First-principles data

| Formula | System | Method | Remark | Result |
|---|---|---|---|---|
| ZrO₂ (polar orthorhombic, No. 29) doped with Sr and Ta on 6.25% and 12.5% of the cation sites respectively | no applied stress, one quasirandom Zr₂₆Ta₄Sr₂O₆₄ supercell, single-domain homogeneous reversal, Pbcm-mediated, O crossing from one side of the cation planes to the other | r2SCAN meta-GGA | not checked against measurements | polarization reversal barrier 146.1 meV per formula unit; relative energy of the reversed state (initial state = 0, dopants not redistributed) 2.3 meV per formula unit; switched charge density along c divided by two (Ps) 74.8 μC cm⁻² |
| hydrogen-passivated silicon (110) surface outside the reaction site | reaction I* + H* → HI(g) (recombinative desorption) at two top atoms that face each other across a trough (Si-I and Ge-H), 1.25 nm² supercell | r2SCAN+rVV10 | not checked against measurements | ΔE_rxn (separated products) 2.89 eV |
| SiHCl₃* → SiCl₃* + H* step on Si-terminated Mo₃Si(110) at a PF₃ precoverage of 3.7 nm⁻² | supercell area of 1.35 nm² | r2SCAN+rVV10//rev-vdW-DF2 | the same calculation in rev-vdW-DF2 missed its lab check on clean surfaces' barriers | Ea from the adsorbed reactant 0.46 eV |
| the reaction SiHCl3* → SiHCl2* + Cl* on Si-terminated MnP-type RhSi(011) (axes b < a < c) precovered with 7.6 Cl per nm² | 1.58 nm² cell | harmonic transition-state theory on rev-vdW-DF2 | this method missed its lab check on clean surfaces' barriers; the layer rearranges into a higher form than its reference, and a lower one may exist; may be too fast, as any rise to the separated fragments isn't counted | log10 of the forward rate coefficient in s⁻¹ at 200 °C -9.3; log10 of the forward rate coefficient in s⁻¹ at 300 °C -5.6; log10 of the forward rate coefficient in s⁻¹ at 400 °C -3.1; log10 of the unblocked reaction probability per gas-surface encounter at 300 °C (no blocking by the layer) -19.1 |